Relaxed structures from a DFT study of these cases:
- an O vacancy with added S near the interface of amorphous Al2O3 on β-Ga2O3(-201)
- an O vacancy near the interface of amorphous Al2O3 on β-Ga2O3(-201)

They can include metastable forms and reference structures, such as a clean host or a free molecule. Learned potentials proposed many of the starting structures, and made any amorphous part.

A periodic cell (Al48Ga60O161S, charge +4), relaxed in r2SCAN:
270
Lattice="10.5862 0 0 0.3246 10.5813 0 0 0 25.3893" pbc="T T T"
Al 0.482 9.954 0.039
Ga 5.992 8.687 0.136
Ga 3.713 6.648 0.242
Ga 7.84 0.152 0.417
Ga 9.906 2.253 0.362
Ga 1.716 4.233 0.469
O 3.401 4.855 0.844
O 5.476 6.942 0.788
O 7.628 9.081 1.041
O 1.004 2.673 1.104
O 0.425 5.516 1.077
O 4.789 9.962 1.097
O 9.606 0.476 1.183
O 3.908 1.922 1.244
O 6.228 4.025 1.161
O 8.411 6.136 1.157
O 6.674 1.44 1.258
O 2.63 7.692 1.277
O 10.505 8.493 1.301
O 1.866 10.434 1.314
O 8.828 3.391 1.39
Ga 6.481 5.873 2.01
Ga 4.365 3.752 2.088
Ga 3.232 9.276 2.145
Ga 2.099 1.595 2.229
Ga 1.055 7.181 2.225
Ga 8.711 8.015 2.173
Ga 5.087 0.789 2.408
Ga 7.291 2.894 2.469
Ga 9.402 4.941 2.463
Ga 10.859 10.103 2.627
O 4.967 5.298 3.138
O 2.788 3.193 3.184
O 7.146 7.345 3.155
O 3.332 0.373 3.283
O 5.529 2.516 3.327
O 7.691 4.627 3.348
O 9.912 6.702 3.251
O 2.074 6.028 3.43
O 4.29 8.19 3.412
O 1.504 8.813 3.392
O 0.652 1.059 3.501
O 9.282 9.43 3.458
O 6.461 10.257 3.51
O 8.336 1.771 3.604
O 10.523 3.929 3.583
Ga 3.794 6.488 3.912
Ga 1.669 4.349 4.046
Ga 6 8.527 3.967
Ga 7.812 0.094 4.114
Ga 10.028 2.252 4.129
Ga 3.185 0.501 5.119
Ga 9.761 6.849 5.102
Ga 5.388 2.624 5.164
Ga 7.575 4.742 5.176
Ga 1.386 8.916 5.214
O 4.871 0.953 5.724
O 7.066 3.079 5.78
O 9.258 5.197 5.767
O 3.66 6.585 5.84
O 0.834 7.262 5.768
O 3.049 9.429 5.764
O 4.233 3.802 5.942
O 1.488 4.463 5.931
O 8.615 8.018 5.933
O 5.858 8.691 5.868
O 7.69 0.239 5.965
O 2.055 1.679 5.962
O 9.879 2.364 5.994
O 6.428 5.923 5.951
O 10.802 10.118 5.97
Ga 0.506 1.085 6.939
Ga 2.674 3.216 6.924
Ga 4.847 5.361 6.878
Ga 1.902 6.205 6.922
Ga 7.05 7.475 6.898
Ga 4.094 8.324 6.879
Ga 9.236 9.548 6.923
Ga 6.247 10.449 6.904
Ga 8.112 1.983 6.967
Ga 10.305 4.104 6.959
O 3.108 4.988 7.948
O 5.261 7.096 7.923
O 7.455 9.211 7.935
O 9.322 0.716 7.955
O 6.547 1.397 7.985
O 0.922 2.871 8.001
O 8.755 3.519 8.037
O 0.367 5.605 8.048
O 2.544 7.734 7.97
O 4.724 9.844 7.982
O 1.5 0.044 8.249
O 3.664 2.172 8.219
O 5.853 4.32 8.24
O 8.056 6.442 8.237
O 10.24 8.5 8.254
Ga 3.223 0.459 8.71
Ga 5.375 2.602 8.678
Ga 7.572 4.745 8.664
Ga 9.773 6.809 8.745
Ga 1.377 8.914 8.739
Ga 5.069 7.288 9.731
Ga 7.29 9.391 9.749
Ga 9.218 0.777 9.77
Ga 0.808 3.005 9.826
Ga 2.98 5.129 9.765
O 6.751 7.73 10.345
O 4.628 5.62 10.431
O 8.975 9.736 10.427
O 0.232 1.37 10.457
O 7.997 1.963 10.493
O 2.462 3.518 10.496
O 3.057 0.621 10.601
O 5.197 2.751 10.568
O 7.534 4.881 10.621
O 1.871 6.361 10.592
O 3.954 8.441 10.601
O 1.195 9.059 10.629
O 6.113 10.549 10.556
O 10.24 4.202 10.718
O 9.618 6.859 10.709
Ga 8.637 3.443 11.385
Ga 5.713 4.481 11.435
Ga 6.424 1.452 11.542
Ga 7.772 6.72 11.494
Ga 1.304 0.26 11.598
Ga 3.494 2.329 11.605
Ga 0.418 5.757 11.561
Ga 2.447 7.877 11.644
Ga 10.05 8.701 11.65
Ga 4.596 9.963 11.593
O 6.844 3.171 12.461
O 1.919 1.827 12.631
O 6.361 5.994 12.649
O 2.816 9.588 12.637
O 10.648 10.27 12.64
O 4.64 1.122 12.677
O 8.482 8.063 12.671
O 7.459 0.413 12.798
O 0.637 7.496 12.762
O 5.668 8.877 12.791
O 9.567 2.675 12.876
O 4.356 3.884 12.874
O 1.288 4.718 12.892
O 3.462 6.795 12.94
Ga 9.143 0.917 13.282
Ga 0.748 3.029 13.385
Ga 5.166 7.242 13.415
Ga 7.346 9.319 13.391
Ga 3.004 5.103 13.499
Al 6.017 3.482 14.015
S 8.085 4.828 14.111
Al 2.723 9.732 14.387
Al 4.544 1.149 14.499
Al 0.494 7.723 14.56
O 6.122 1.881 14.836
O 4.379 10.092 14.878
O 1.236 0.245 15.129
O 9.046 1.007 15.134
O 7.858 6.133 15.071
O 0.674 2.865 15.216
O 9.055 4.162 15.229
O 2.099 8.279 15.156
O 7.221 9.519 15.243
O 5.384 4.558 15.273
O 2.851 5.013 15.299
O 0.357 6.153 15.287
O 5.367 7.403 15.288
O 3.442 2.283 15.365
O 9.888 8.802 15.435
Al 6.198 5.986 15.945
Al 1.802 1.702 16.008
Al 7.15 0.87 16.073
Al 9.597 2.557 16.08
Al 10.536 10.395 16.123
Al 3.958 3.825 16.216
Al 9.555 5.67 16.178
Al 5.493 9.125 16.156
Al 1.581 5.351 16.55
Al 8.351 8.666 16.568
O 5.528 0.286 16.915
O 7.892 2.421 16.856
Al 2.319 8.466 16.945
O 10.614 1.429 17.12
O 10.559 4.541 17.22
O 8.621 10.358 17.244
O 9.004 6.947 17.309
O 3.932 9.144 17.253
O 6.736 5.289 17.439
O 6.717 8.256 17.395
O 1.006 9.566 17.449
O 2.702 4.288 17.539
O 1.621 6.922 17.492
O 2.512 1.103 17.57
O 5.062 3.428 17.708
Al 4.04 0.254 17.918
Al 6.928 3.389 18.047
Al 0.969 0.517 18.367
Al 7.982 5.968 18.437
Al 3.882 4.162 18.825
Al 7.858 0.563 18.906
O 8.474 4.31 18.864
Al 10.248 4.221 18.962
Al 0.7 7.437 18.994
O 6.705 1.924 19.134
Al 6.606 8.386 19.196
O 4.422 0.498 19.643
O 10.756 5.825 19.637
O 4.273 5.627 19.691
O 4.927 8.432 19.741
O 7.627 9.675 19.748
O 9.297 0.725 19.819
O 0.513 2.947 19.818
O 7.503 6.925 19.767
O 2.211 7.971 19.781
O 10.369 8.616 19.916
O 1.256 0.208 20.004
O 3.52 2.97 20.05
Al 3.714 7.22 20.212
Al 5.269 2.093 20.283
Al 1.967 3.115 20.849
Al 4.44 9.815 20.849
O 5.873 3.737 20.937
Al 9.124 9.608 20.935
Al 10.585 1.318 20.962
Al 1.301 9.194 20.975
Al 5.097 5.31 21.39
Al 0.352 5.838 21.419
Al 8.035 6.541 21.453
O 1.704 4.693 21.706
O 9.258 5.246 21.829
O 2.97 9.494 21.839
O 4.151 6.873 21.869
O 10.642 10.265 21.935
O 5.438 1.477 21.961
O 1.574 1.869 21.973
O 0.935 7.367 22.044
O 8.716 8.065 21.96
O 6.462 6.26 22.097
O 5.619 9.335 22.07
O 9.518 2.231 22.222
O 7.873 0.024 22.285
Al 6.219 0.084 22.761
Al 5.644 3.127 22.777
O 4.332 4.392 22.756
Al 8.911 3.742 22.913
Al 5.535 7.677 22.866
Al 2.706 4.771 23.209
Al 9.276 0.688 23.253
O 7.218 3.717 23.486
Al 3.151 9.445 23.632
Al 1.768 1.744 23.707
Al 8.677 8.285 23.731
Al 1.036 7.391 23.787
O 6.967 7.97 24.008
O 3.091 0.571 24.124
O 2.096 3.425 24.173
O 2.264 6.159 24.228
O 4.33 8.206 24.215
O 9.915 7.038 24.254
O 1.561 8.982 24.284
O 0.26 1.048 24.363
O 5.311 2.424 24.409
O 9.792 4.157 24.398
O 9.44 9.747 24.402
O 6.252 10.511 24.508
O 8.289 1.682 24.668
Al 4.534 0.989 25.157
Al 6.856 2.899 25.155
Al 9.611 5.652 25.302

A periodic cell (Al48Ga60O161S, charge +4), relaxed in r2SCAN:
270
Lattice="10.5862 0 0 0.3246 10.5813 0 0 0 25.3893" pbc="T T T"
Al 0.465 9.95 0.052
Ga 5.971 8.691 0.15
Ga 3.69 6.647 0.257
Ga 7.824 0.155 0.429
Ga 9.89 2.25 0.379
Ga 1.692 4.237 0.466
O 3.383 4.85 0.826
O 5.457 6.941 0.78
O 7.617 9.078 1.032
O 0.992 2.671 1.093
O 0.41 5.523 1.077
O 4.77 9.964 1.099
O 9.59 0.476 1.186
O 3.892 1.923 1.243
O 6.204 4.026 1.16
O 8.393 6.139 1.158
O 6.654 1.444 1.253
O 2.606 7.698 1.277
O 10.487 8.495 1.305
O 1.85 10.434 1.316
O 8.797 3.394 1.38
Ga 6.458 5.874 2.016
Ga 4.342 3.753 2.09
Ga 2.08 1.595 2.236
Ga 1.036 7.181 2.235
Ga 8.692 8.016 2.184
Ga 3.212 9.276 2.159
Ga 5.066 0.789 2.419
Ga 7.267 2.893 2.478
Ga 9.375 4.943 2.469
Ga 10.84 10.102 2.638
O 4.941 5.3 3.126
O 7.122 7.347 3.149
O 2.764 3.199 3.168
O 3.315 0.372 3.287
O 5.508 2.512 3.327
O 7.667 4.624 3.348
O 9.892 6.702 3.253
O 2.06 6.025 3.423
O 4.277 8.184 3.409
O 1.488 8.815 3.397
O 0.63 1.062 3.495
O 9.261 9.431 3.459
O 6.448 10.249 3.503
O 8.318 1.761 3.594
O 10.505 3.921 3.566
Ga 3.776 6.486 3.924
Ga 1.647 4.348 4.046
Ga 5.982 8.524 3.983
Ga 7.791 0.09 4.13
Ga 10.004 2.252 4.132
Ga 3.181 0.487 5.13
Ga 9.743 6.844 5.11
Ga 5.375 2.61 5.171
Ga 7.555 4.732 5.184
Ga 1.374 8.909 5.224
O 4.87 0.935 5.723
O 7.057 3.06 5.767
O 9.244 5.183 5.75
O 3.648 6.58 5.842
O 0.823 7.251 5.76
O 3.042 9.413 5.761
O 2.042 1.672 5.944
O 4.21 3.798 5.909
O 1.467 4.455 5.922
O 6.404 5.922 5.928
O 8.597 8.014 5.932
O 5.847 8.684 5.877
O 7.675 0.226 5.977
O 9.854 2.352 5.989
O 10.787 10.111 5.977
Ga 0.492 1.086 6.936
Ga 2.663 3.207 6.91
Ga 4.834 5.345 6.868
Ga 1.883 6.192 6.925
Ga 7.036 7.459 6.903
Ga 4.084 8.314 6.896
Ga 9.217 9.541 6.937
Ga 6.237 10.439 6.932
Ga 8.095 1.978 6.981
Ga 10.278 4.098 6.96
O 3.094 4.969 7.927
O 5.261 7.083 7.926
O 9.305 0.711 7.973
O 6.539 1.389 7.996
O 0.9 2.849 7.972
O 8.729 3.514 8.032
O 0.344 5.597 8.034
O 2.525 7.727 7.958
O 7.442 9.189 7.96
O 4.708 9.839 7.982
O 1.497 0.046 8.236
O 3.666 2.164 8.2
O 5.84 4.298 8.2
O 8.042 6.416 8.222
O 10.222 8.487 8.248
Ga 3.218 0.46 8.713
Ga 5.371 2.595 8.697
Ga 7.542 4.729 8.697
Ga 1.359 8.917 8.708
Ga 9.751 6.795 8.751
Ga 5.132 7.22 9.749
Ga 9.194 0.772 9.793
Ga 0.781 2.952 9.795
Ga 2.982 5.066 9.75
Ga 7.309 9.315 9.789
O 2.435 3.45 10.436
O 4.625 5.572 10.406
O 6.798 7.656 10.411
O 8.985 9.715 10.446
O 0.233 1.323 10.459
O 3.081 0.598 10.606
O 8.014 1.947 10.587
O 5.232 2.709 10.578
O 7.469 4.841 10.612
O 1.857 6.28 10.566
O 4.009 8.392 10.599
O 1.222 9.039 10.597
O 6.143 10.503 10.573
O 10.22 4.124 10.687
O 9.622 6.844 10.698
Ga 8.611 3.486 11.459
Ga 5.648 4.456 11.527
Ga 0.367 5.678 11.527
Ga 2.464 7.821 11.54
Ga 1.322 0.218 11.579
Ga 6.42 1.427 11.566
Ga 3.488 2.34 11.613
Ga 7.793 6.6 11.613
Ga 10.052 8.656 11.634
Ga 4.624 9.935 11.582
O 6.842 3.185 12.527
O 1.915 1.775 12.637
O 0.742 7.451 12.649
O 2.86 9.562 12.616
O 10.679 10.207 12.642
O 4.687 1.126 12.69
O 4.146 3.877 12.666
O 6.286 5.962 12.69
O 8.513 8.031 12.716
O 5.676 8.867 12.841
O 7.437 0.359 12.858
O 1.228 4.685 12.898
O 8.943 5.187 12.872
O 9.537 2.595 12.973
O 3.403 6.8 12.953
Ga 9.146 0.818 13.303
Ga 0.736 2.974 13.345
Ga 2.965 5.062 13.417
Ga 5.125 7.221 13.387
Ga 7.366 9.254 13.457
Al 6.562 3.443 14.216
S 8.632 4.682 14.317
Al 2.871 9.753 14.347
Al 0.915 7.604 14.37
Al 4.678 1.195 14.489
O 6.294 1.84 14.888
O 4.49 10.134 14.878
O 1.359 0.244 15.086
O 8.12 6.085 15.095
O 2.348 8.258 15.14
O 9.056 0.755 15.165
O 0.733 2.886 15.215
O 5.535 4.515 15.157
O 0.387 6.139 15.243
O 3.542 2.306 15.344
O 2.877 5.039 15.252
O 5.439 7.385 15.277
O 10.189 8.594 15.266
O 7.302 9.359 15.366
Al 6.325 5.968 15.796
Al 9.57 6.99 15.793
Al 1.919 1.712 15.966
Al 10.708 10.335 15.96
Al 7.343 0.963 16.097
Al 4.018 3.89 16.133
Al 5.463 9.126 16.158
Al 9.897 2.801 16.39
Al 1.489 5.247 16.504
O 8.065 2.678 16.701
O 5.564 0.312 16.895
Al 2.369 8.396 16.944
Al 8.009 8.916 16.999
O 0.098 1.362 17.102
O 10.558 4.297 17.224
O 6.837 5.394 17.341
O 3.931 9.157 17.257
O 1.533 6.886 17.448
O 8.942 7.346 17.382
O 1.044 9.522 17.379
O 8.509 10.535 17.41
O 2.578 1.099 17.542
O 2.708 4.271 17.474
O 5.118 3.581 17.645
O 6.487 8.327 17.591
Al 4.104 0.258 17.91
Al 6.986 3.523 17.987
Al 1.057 0.463 18.309
Al 8.045 6.056 18.385
Al 3.878 4.211 18.771
O 8.456 4.39 18.881
Al 10.223 4.229 18.982
Al 0.661 7.468 18.971
Al 7.765 0.625 19.059
O 6.69 2.034 19.054
Al 6.496 8.368 19.371
O 4.445 0.52 19.645
O 10.705 5.855 19.604
O 4.224 5.655 19.701
O 7.495 6.924 19.766
O 2.164 7.979 19.753
O 4.819 8.453 19.826
O 7.566 9.674 19.803
O 9.206 0.749 19.939
O 0.478 2.964 19.854
O 10.331 8.644 19.901
O 1.208 0.209 19.97
O 3.514 2.998 19.991
Al 5.251 2.154 20.268
Al 3.634 7.225 20.276
Al 1.968 3.13 20.835
O 5.861 3.765 20.939
Al 4.393 9.87 20.883
Al 10.572 1.336 20.972
Al 1.261 9.201 20.979
Al 9.108 9.625 20.972
Al 5.063 5.319 21.396
Al 0.33 5.849 21.403
Al 8.018 6.537 21.459
O 1.696 4.716 21.679
O 9.246 5.249 21.822
O 2.925 9.508 21.844
O 5.443 1.496 21.934
O 4.095 6.856 21.916
O 10.639 10.267 21.949
O 1.591 1.87 21.955
O 0.913 7.38 22.027
O 8.695 8.066 21.966
O 6.423 6.296 22.071
O 5.587 9.357 22.081
O 9.524 2.241 22.248
O 7.856 0.029 22.313
O 4.304 4.378 22.748
Al 6.199 0.102 22.776
Al 5.636 3.137 22.784
Al 8.904 3.749 22.93
Al 5.499 7.692 22.886
Al 2.684 4.786 23.205
Al 9.267 0.698 23.276
O 7.206 3.73 23.489
Al 3.121 9.456 23.648
Al 1.752 1.754 23.703
Al 8.651 8.291 23.745
Al 1.01 7.397 23.781
O 6.94 7.974 24.008
O 3.078 0.582 24.119
O 2.064 3.439 24.158
O 2.236 6.169 24.22
O 9.893 7.043 24.247
O 4.303 8.224 24.221
O 1.534 8.984 24.285
O 0.25 1.049 24.364
O 5.307 2.419 24.403
O 9.783 4.176 24.4
O 9.425 9.749 24.408
O 6.232 10.514 24.514
O 8.277 1.686 24.67
Al 4.52 0.991 25.168
Al 6.845 2.902 25.169
Al 9.597 5.663 25.31

A periodic cell (Al48Ga60O161S, charge +3, net moment 1 μB), relaxed in r2SCAN:
270
Lattice="10.5862 0 0 0.3246 10.5813 0 0 0 25.3893" pbc="T T T"
Al 0.452 9.926 0.036
Ga 5.964 8.675 0.137
Ga 3.678 6.657 0.231
Ga 7.815 0.143 0.431
Ga 9.871 2.25 0.35
Ga 1.683 4.228 0.45
O 3.371 4.858 0.806
O 5.445 6.943 0.791
O 7.601 9.07 1.032
O 0.976 2.663 1.078
O 0.392 5.509 1.062
O 8.383 6.132 1.148
O 4.755 9.957 1.103
O 9.579 0.468 1.172
O 3.873 1.917 1.237
O 6.19 4.022 1.153
O 6.645 1.439 1.253
O 2.599 7.698 1.271
O 10.48 8.491 1.296
O 1.837 10.432 1.308
O 8.79 3.391 1.377
Ga 6.454 5.88 2.017
Ga 4.334 3.765 2.077
Ga 2.07 1.604 2.229
Ga 1.03 7.19 2.231
Ga 8.687 8.022 2.18
Ga 3.201 9.28 2.159
Ga 5.055 0.799 2.421
Ga 7.259 2.902 2.472
Ga 9.372 4.95 2.462
Ga 10.835 10.119 2.627
O 4.929 5.311 3.124
O 2.752 3.218 3.154
O 9.886 6.72 3.244
O 7.118 7.359 3.155
O 3.306 0.391 3.293
O 5.497 2.53 3.324
O 7.657 4.643 3.339
O 2.056 6.041 3.42
O 4.273 8.2 3.412
O 1.481 8.836 3.397
O 0.622 1.081 3.488
O 9.254 9.45 3.45
O 6.446 10.266 3.504
O 8.315 1.778 3.592
O 10.504 3.937 3.56
Ga 3.77 6.504 3.93
Ga 1.644 4.366 4.05
Ga 5.978 8.542 3.988
Ga 7.788 0.109 4.137
Ga 10 2.271 4.136
Ga 3.179 0.54 5.14
Ga 9.737 6.901 5.105
Ga 5.364 2.669 5.172
Ga 7.544 4.789 5.177
Ga 1.367 8.97 5.229
O 4.872 0.989 5.725
O 9.24 5.236 5.73
O 0.821 7.306 5.749
O 7.051 3.114 5.756
O 3.639 6.629 5.846
O 3.039 9.464 5.766
O 4.2 3.859 5.914
O 1.465 4.504 5.921
O 6.394 5.983 5.922
O 8.596 8.083 5.923
O 5.842 8.739 5.879
O 7.677 0.29 5.982
O 2.045 1.731 5.955
O 9.856 2.411 5.99
O 10.785 10.188 5.971
Ga 2.659 3.271 6.936
Ga 4.823 5.409 6.886
Ga 1.881 6.252 6.928
Ga 7.033 7.524 6.904
Ga 4.083 8.373 6.912
Ga 9.221 9.612 6.947
Ga 6.241 10.507 6.946
Ga 0.492 1.151 6.959
Ga 8.096 2.046 6.985
Ga 10.277 4.161 6.958
O 5.26 7.15 7.938
O 9.311 0.803 7.996
O 6.547 1.462 8.014
O 0.901 2.917 7.985
O 8.721 3.589 8.018
O 3.079 5.039 7.954
O 0.338 5.667 8.014
O 2.52 7.788 7.966
O 7.451 9.263 7.959
O 4.711 9.905 7.988
O 1.508 0.107 8.25
O 3.68 2.222 8.205
O 5.839 4.36 8.182
O 8.056 6.485 8.187
O 10.249 8.574 8.217
Ga 3.226 0.525 8.733
Ga 5.374 2.67 8.722
Ga 7.536 4.811 8.677
Ga 9.762 6.887 8.728
Ga 1.372 8.981 8.744
Ga 9.218 0.909 9.829
Ga 0.803 3.042 9.821
Ga 2.946 5.181 9.794
Ga 5.133 7.308 9.776
Ga 7.337 9.407 9.795
O 2.471 3.517 10.427
O 4.62 5.65 10.4
O 6.817 7.747 10.392
O 9.009 9.841 10.435
O 0.276 1.409 10.482
O 5.856 0.017 10.598
O 3.104 0.675 10.623
O 5.272 2.795 10.601
O 7.43 4.946 10.57
O 9.66 7.021 10.611
O 3.982 8.476 10.602
O 1.237 9.119 10.63
O 8.108 2.102 10.712
O 10.23 4.191 10.694
O 1.815 6.355 10.661
Ga 8.586 3.751 11.495
Ga 1.363 0.29 11.601
Ga 6.465 1.54 11.582
Ga 3.525 2.431 11.624
Ga 5.645 4.581 11.581
Ga 0.261 5.784 11.619
Ga 7.856 6.702 11.599
Ga 2.45 7.894 11.634
Ga 10.081 8.755 11.627
Ga 4.635 10.001 11.591
O 6.848 3.32 12.601
O 9.105 5.506 12.646
O 10.698 10.353 12.622
O 4.71 1.192 12.7
O 1.947 1.839 12.653
O 4.147 3.964 12.676
O 6.327 6.071 12.651
O 8.532 8.184 12.664
O 2.868 9.634 12.662
O 0.681 7.578 12.779
O 5.67 8.937 12.82
O 7.486 0.494 12.867
O 1.269 4.715 12.892
O 3.455 6.872 12.94
O 9.496 2.859 13.293
Ga 9.182 0.839 13.408
Ga 2.978 5.179 13.441
Ga 5.171 7.277 13.422
Ga 7.354 9.361 13.395
Ga 0.94 3.051 13.517
Al 6.498 3.348 14.318
Al 9.212 5.84 14.389
Al 2.83 9.698 14.426
Al 4.654 1.147 14.493
Al 0.655 7.675 14.589
S 8.779 3.598 14.676
O 6.254 1.738 14.987
O 4.471 10.115 14.953
O 0.222 6.028 15.098
O 1.339 0.183 15.199
O 9.128 0.87 15.228
O 5.601 4.567 15.198
O 2.857 4.998 15.249
O 2.246 8.202 15.165
O 7.288 9.49 15.248
O 0.842 2.834 15.329
O 8.013 6.73 15.273
O 5.347 7.373 15.277
O 3.575 2.276 15.367
O 10.036 8.723 15.405
Al 6.45 6.102 15.916
Al 1.987 1.627 16.037
Al 7.338 0.657 16.104
Al 4.053 3.888 16.132
Al 5.597 9.026 16.153
Al 10.563 10.274 16.201
Al 8.489 8.303 16.447
Al 9.834 2.578 16.474
Al 1.401 5.119 16.462
Al 2.429 8.242 16.96
O 5.711 0.096 17.083
O 8.052 2.255 17.057
O 0.153 1.235 17.227
O 10.53 4.126 17.254
O 7.089 5.174 17.269
O 1.581 6.724 17.349
O 6.76 8.009 17.327
O 4.012 9.006 17.266
O 8.733 10.149 17.256
O 2.697 4.133 17.436
O 1.083 9.338 17.507
O 2.67 0.958 17.575
O 5.151 3.527 17.68
O 9.362 7.189 17.697
Al 4.17 0.083 17.952
Al 7.026 3.376 18.098
Al 1.178 0.309 18.332
Al 8.264 5.92 18.348
Al 0.408 7.409 18.651
Al 7.747 0.427 18.814
Al 3.849 4.09 18.752
Al 10.236 4.111 19
O 8.484 4.232 19.006
Al 6.601 8.2 19.121
O 6.667 1.861 19.161
O 10.698 5.779 19.575
O 4.406 0.408 19.685
O 4.171 5.553 19.662
O 7.49 6.751 19.7
O 2.057 7.875 19.658
O 4.9 8.31 19.717
O 7.522 9.562 19.727
O 9.141 0.597 19.898
O 0.473 2.847 19.889
O 10.257 8.632 19.925
O 1.16 0.118 20
O 3.493 2.9 20.002
Al 3.583 7.15 20.147
Al 5.237 2.042 20.291
Al 4.433 9.687 20.827
Al 1.96 3.056 20.851
O 5.824 3.697 20.942
Al 10.568 1.252 20.962
Al 1.254 9.087 20.96
Al 8.976 9.595 20.973
Al 5.031 5.273 21.342
Al 0.331 5.811 21.335
Al 7.98 6.455 21.394
O 1.675 4.661 21.671
O 9.248 5.215 21.827
O 4.075 6.833 21.818
O 2.93 9.403 21.795
O 8.644 8.006 21.925
O 10.583 10.212 21.941
O 5.399 1.454 21.978
O 1.569 1.801 21.973
O 0.866 7.367 21.983
O 6.401 6.224 22.063
O 5.568 9.285 22.092
O 9.476 2.178 22.206
O 8.126 10.556 22.319
O 4.288 4.37 22.744
Al 6.142 0.055 22.777
Al 5.61 3.111 22.772
Al 5.48 7.616 22.849
Al 8.886 3.711 22.898
Al 2.661 4.75 23.187
Al 9.243 0.641 23.257
O 7.191 3.692 23.482
Al 3.111 9.401 23.6
Al 1.741 1.709 23.71
Al 0.973 7.369 23.746
Al 8.623 8.247 23.712
O 6.917 7.93 23.997
O 3.06 0.523 24.113
O 2.061 3.4 24.154
O 2.188 6.137 24.189
O 9.866 7.004 24.224
O 4.271 8.145 24.199
O 1.516 8.951 24.257
O 0.225 1.018 24.353
O 5.278 2.397 24.408
O 9.762 4.119 24.392
O 9.402 9.704 24.396
O 6.197 10.476 24.517
O 8.254 1.651 24.659
Al 4.491 0.963 25.166
Al 6.819 2.878 25.157
Al 9.576 5.625 25.293
